According to DFT-PBEsol, orthorhombic Cu₂PtNiSr₄P₄ [Imm2, orthorhombic] (biaxially strained by +1% in the (001) plane) (remark: doubtful) has a D(E) averaged from about 0.4 eV below to about 0.4 eV above EF of 0.327 states/eV per atom.